Computed values

* CoIrMoNi (space group Pmmm), +1.5% [100]/[001] shear strain: PBEsol density of states within about 0.2 eV of the Fermi level 1.094 states/eV per atom, mean Fermi velocity 2.417 10⁵ m/s, energy relative to the unstrained cell 1.306 meV/atom, shear stress 2.175 GPa
* rhombohedral BaO3Ti (space group R3m), -1% [0001] uniaxial strain: rigid-ion Morse (force field) (remark: doubtful) energy relative to the unstrained cell 1.247 meV/atom, uniaxial stress, positive in tension -3.130 GPa